Formula	Case	Functional	Remark	Result
a-SiO<sub>2</sub> surface at a coverage of 4.1 OH/nm²	band of the C-C stretch of CH3 bonded to C (mixed with the wag of CH2 bonded to C and Si; one mode per cell) at the reacting site after the step O-H* + Si(nPr)(OMe)3 → O-Si(nPr)(OMe)2* + MeOH, 1.5 nm² cell	PBEsol	not checked against measurements; one small patch, and a learned potential made the glass; the product may have lower forms; rough, from few k-points	in-plane infrared intensity I<sub>x</sub> + I<sub>y</sub> per cell 6.6 km/mol
clean 2×1-reconstructed Si(001) surface	band of the rock of NH2 bonded to Si (one mode per cell) at the reacting site after the step NH3(g) → NH2* + H* (at the two atoms of one dimer (bare Si and bare Si)), 2.4 nm² cell	PBEsol	not checked against measurements; the product may have lower forms	integrated IR absorption intensity per cell, polarised along the surface normal 0.0 km/mol